Computed values

the reactant complex of the gas-phase insertion BBr3 + SiH2 → BBr2SiH2Br, singlet by ωB97X-D3(BJ) -> B–Br separation for the bond that undergoes scission in the reaction 2.09 Å, bond order (Mayer) of the B–Br bond broken on going from reactants to products 0.82, B–Si separation for the bond created by the reaction 2.50 Å, MBO of the B–Si bond that forms in the reaction 0.22, Si–Br separation for the bond created by the reaction 2.41 Å, MBO of the Si–Br bond that forms in the reaction 0.74
underdense amorphous InGaZnO4 of density 5.24 g/cm³, Ga atom (bonded to 4 O at 1.77 to 1.85 Å), no defects, quench #5 by LAK on r²SCAN geometries (remark: such values missed their lab check; a learned potential made the glass) -> NQCC C_Q for Ga-71 -14.6 MHz
fluorinated β-Ga2O3(010), with 11.6 F per nm², reaction Ga(N2H4)* + N2H4(g) → Ga(N2H4)2* at a top Ga atom (originally bonded to 3 F and 2 O), 1.37 nm² cell by r²SCAN+rVV10 (remark: not checked against measurements; a state may be metastable; the surface is metastable, as it has a lower form) -> ΔE of ligand uptake -1.35 eV
gas-phase reaction InCl2(OSiH3)⁻ → InCl2 + SiH3O⁻ by ωB97M-V//ωB97X-D3(BJ) (remark: not checked against measurements) -> ΔE_diss(0 K) 2.88 eV
GaSb [F-43m], antiphase boundary on (110), under 3% compressive strain along the plane's normal, counting the work against that constant stress by LDA on r²SCAN geometries (remark: not checked against measurements) -> planar fault energy 183 mJ/m²
the gas-phase reaction GeH3(OtBu) → GeH2(OtBu) + H by r²SCAN-D4//PBE0-D3(BJ) -> bond-breaking enthalpy at 298 K 330.9 kJ mol⁻¹
rutile TiO2 [P42/mnm], interstitial Ta, with the pure elements as reservoirs by HSE06 (remark: a lower state may be missing; the guest may have taken a host atom's site; a hybrid suits this metal reservoir poorly; not checked against measurements) -> formation energy E_f of the defect with charge +4 for a Fermi level at the top of the valence band -12.84 eV, formation energy E_f of the defect with charge +3 for a Fermi level at the top of the valence band -9.48 eV
gaseous In(EtCp)Me, name: (ethylcyclopentadienyl)(methyl)indium by ωB97M-V//ωB97X-D3(BJ) -> cation energy change on optimisation from the neutral molecule's geometry -0.88 eV, energy change of the anion on optimisation from the neutral geometry to a rearranged minimum -0.64 eV